* Pt4ThGe12 in Im-3, neutral Th self-interstitial (Th_{i}), 34 atoms per supercell: r²SCAN density of states N(E) averaged over approximately E_F ± 0.4 eV 0.342 states/eV per atom